First-principles data

- amorphous SiO2 with 4.1 OH per nm², reaction O-H* + Ru(chd)(CO)3 → O-Ru(CO)3(chd·H)* (Ru(chd)(CO)3 = tricarbonyl(1,3-cyclohexadiene)ruthenium) at a full inhibitor layer of butylphosphonic acid (bound by BuPO3H2 + OH* → PC4H10O3* + H2O; 3.4 per nm²), less one molecule per cell,, 1.45 nm² cell, gas at 10 Pa: transition-state theory on r2SCAN+rVV10 (remark: not checked against measurements; one patch of a glass that a learned potential made; the product can fall back, so it assumes a further step that takes 1 s; the slab has a lower form; with estimated vibrations) log10(r_net / s⁻¹) per site at 150 °C, competing reactions neglected -23.5, log10(r_net / s⁻¹) per site at 250 °C, competing reactions neglected -21.5, log10(r_net / s⁻¹) per site at 350 °C, competing reactions neglected -20.5
- amorphous Si3N4 with 4.3×10¹⁴ cm⁻² NH2 and 4.3×10¹⁴ cm⁻² NH, reaction Ru(tmm)(CO)3 → Ru(tmm)(CO)2* + CO (Ru(tmm)(CO)3 = tricarbonyl(trimethylenemethane)ruthenium) at a full inhibitor layer of trichloro(propyl)silane (bound by Si(nPr)Cl3 + H* → SiC3H7Cl2* + HCl; 2.6 per nm²), less one molecule per cell,, surface cell area 1.16 nm², p = 10 Pa: transition-state theory on optB88-vdW//r2SCAN+rVV10 (remark: not checked against measurements; an unconfirmed saddle; its edge-sharing tetrahedra may be unusually reactive; one patch of a glass that a learned potential made; the slab has a lower form; with estimated vibrations) log10(r_net / s⁻¹) per site at 150 °C, competing reactions neglected -16.0, log10(r_net / s⁻¹) per site at 250 °C, competing reactions neglected -13.0, log10(r_net / s⁻¹) per site at 350 °C, competing reactions neglected -10.9
- bare Ru(0001), reaction Hf(NMe2)4 → C8H23HfN4* + H* (by C-H scission; Hf(NMe2)4 = tetrakis(dimethylamido)hafnium) at a full inhibitor layer of hexafluoroacetylacetone (enol) (bound by Hhfac → C5HO2F6* + ½ H2; 2.5 per nm²), less one molecule per cell,, 1.57 nm² cell, gas at 10 Pa: transition-state theory on rev-vdW-DF2//r2SCAN+rVV10 (remark: not checked against measurements; assumes that the H is carried off; with estimated vibrations) log10(r_net / s⁻¹) per site at 150 °C, competing reactions neglected 4.1, log10(r_net / s⁻¹) per site at 250 °C, competing reactions neglected 4.1, log10(r_net / s⁻¹) per site at 350 °C, competing reactions neglected 3.6
- amorphous Al2O3 with 7.2 OH per nm², reaction Mo(CO)6 → Mo(CO)5* + CO at a full inhibitor layer of butylphosphonic acid (bound by BuPO3H2 + OH* → PC4H10O3* + H2O; 5.4 per nm²), less one molecule per cell,, 1.11 nm² cell, gas at 10 Pa: transition-state theory on rev-vdW-DF2//r2SCAN+rVV10 (remark: not checked against measurements; from a constrained structure, not a true saddle; one patch of a glass that a learned potential made; the final products' energy is unknown; the reference layer relaxed to a lower form; the slab has a lower form; with estimated vibrations) log10(r_net / s⁻¹) per site at 150 °C, competing reactions neglected -57.6, log10(r_net / s⁻¹) per site at 250 °C, competing reactions neglected -46.7, log10(r_net / s⁻¹) per site at 350 °C, competing reactions neglected -39.2